DFT results

According to GGA-PBEsol, the CsCl-type ScAl(100) surface has an E$_{surf}$ of 1.65 J m⁻².
According to r²SCAN, La2 O1 [P4/mmm] has a magnetic moment per atom of 0.00 μB/atom.